First-principles data

According to BEEF-vdW, Zr2SeS (Imma) has an electronic DOS in a window of about ±0.2 eV centered on the Fermi energy of 0.742 states/eV per atom. According to PBEsol, MgYAu2 (#225) has an electronic DOS in a window of about ±0.2 eV centered on the Fermi energy of 0.532 states/eV per atom, a ⟨vF⟩ of 7.301 10⁵ m/s, a direction-averaged ωp of 6.585 eV and a ⟨ρλ⟩ (orientational average) of 9.535 10⁻¹⁶ Ω m². According to r2SCAN, Pd2In3 (#164) (ε_biax = -1.6% in the (0001) plane) has an electronic DOS in a window of about ±0.2 eV centered on the Fermi energy of 0.263 states/eV per atom. According to OFR2, B1 HfN (uniaxial [111] strain of +2.4%, laterally clamped) has an electronic DOS in a window of about ±0.2 eV centered on the Fermi energy of 0.308 states/eV per atom, a ⟨vF⟩ of 10.58 10⁵ m/s, a strain energy of 8.519 meV atom⁻¹ and a uniaxial stress (tension positive) of 10.31 GPa. According to r²SCAN-L, LaZnSi (#187) (ε_biax = +2% in the (0001) plane) has an electronic DOS in a window of about ±0.2 eV centered on the Fermi energy of 0.690 states/eV per atom, a ⟨vF⟩ of 3.274 10⁵ m/s, a strain energy of 8.766 meV atom⁻¹ and an average in-plane stress (tensile positive) of 3.529 GPa. According to BEEF-vdW, SrAg2Al3 (#191) has an electronic DOS in a window of about ±0.2 eV centered on the Fermi energy of 0.317 states/eV per atom. According to r2SCAN, Mn2CoGe (#216) (ε_biax = -2% in the (001) plane) (remark: doubtful: the run may have ended in a false, metastable or unconverged electronic or spin state) has an electronic DOS in a window of about ±0.2 eV centered on the Fermi energy of 0.464 states/eV per atom, a ⟨vF⟩ of 4.255 10⁵ m/s, a spin polarisation of the electronic states near the Fermi level of -19.03 %, a maximum atom-resolved spin moment of 3.820 Bohr magnetons, a strain energy of 0.113 meV atom⁻¹ and an average in-plane stress (tensile positive) of -0.009 GPa. According to PBEsol, TaO2 (P42/mnm) (on the lattice of VO2) has an electronic DOS in a window of about ±0.2 eV centered on the Fermi energy of 0.405 states/eV per atom.